Computed values

DFT-PBE predicts that ZnLiC₁₂ (P6/mmm, no. 191) ((112̄0) in-plane biaxial strain of -1.6%) has a cell length a of 4.248 angstrom, a length of lattice vector c of 11.60 angstrom, a volumetric mass density of 1.964 g/cm3, a nearest-neighbor distance averaged over all atoms of 1.682 angstrom, a shortest C–neighbor distance in the first coordination shell of 1.419 angstrom and a maximum distance from C to its first-shell neighbors of 1.429 angstrom. DFT-PBE gives Al₂Ga₂Sc₃LuO₁₂ (R3, no. 146) (-1.2% axial strain in the [0001] direction) a cell length a of 5.213 angstrom, a length of lattice vector c of 27.02 angstrom, a volumetric mass density of 5.446 g/cm3, a nearest-neighbor distance averaged over all atoms of 1.959 angstrom, a shortest Al–neighbor distance in the first coordination shell of 1.873 angstrom and a maximum distance from Al to its first-shell neighbors of 2.001 angstrom.